GGA-PBE predicts that CdCu3S4 in P3m1 has a calculated bandgap energy of 0.00 eV.

GGA-PBE gives Sr2ZrSnO6 in P4/mcc a V/N of 14.0 Å³ per atom.

revPBE gives NbFe6Ge6 in P6/mmm (ferromagnetic (0001) planes stacked antiferromagnetically) a calculated bandgap energy of 0.00 eV.

GGA-PBE predicts that In2O in Pn-3m (remark: without LO-TO splitting) has a top zone-centre optical mode of 257 cm⁻¹.

GGA-PBEsol predicts that NbP (niobium phosphide) in P-6m2 has a V/N of 15.6 Å³ per atom.

Measurements on Pb0.5Sr0.5TiO3 (alloy) find an optical gap of 3.55 eV (film). HSE gives SrPbTi2O6 in Fm-3m a calculated bandgap energy of 3.31 eV.

r²SCAN+rVV10 gives AlBN2 in Pmm2 (1.5 GPa) a maximum first-shell bond length around nitrogen of 1.554 Å and a volume strain εV of -3.733 %.

GGA-PBE gives Na2ZnSe2 in Ibam a V/N of 24.5 Å³ per atom.

GGA-PBEsol gives Pb2ZrTiO6 in P4mm (-2% biaxial strain in the (001) plane) (remark: doubtful) an effective mass of electrons of 0.83 m₀.

GGA-PBE predicts that cubic tantalum monocarbide has a density of electronic states g(E) within roughly 0.2 eV on either side of the Fermi level of 0.313 states/eV per atom and an average Fermi velocity of 9.635 10⁵ m/s.

MACE-MPA-0 (machine-learned potential) gives HfSnO4 in P2_12_12 a V/N of 12.4 Å³ per atom.

DFT-LDA predicts that Pb2SnS2Se in Imm2 has a lowest Γ-point phonon frequency excluding acoustic modes (imaginary reported as negative) of -66.73 cm⁻¹.